Computed values

Task: estimate the r²SCAN+rVV10 with HSE06 band edges result for P4/mmm CoPt(101) on Pnma SrCaSn(100) (remark: this method failed a lab check: a barrier's change between two metals on one substrate).
Answer: Schottky barrier to the conduction band 0.178 eV and Schottky barrier to the valence band 0.442 eV

Q: What does r²SCAN give for Ti2TaC2 in C2/c?
A: The average volume per atom is 12.5 Å³/atom.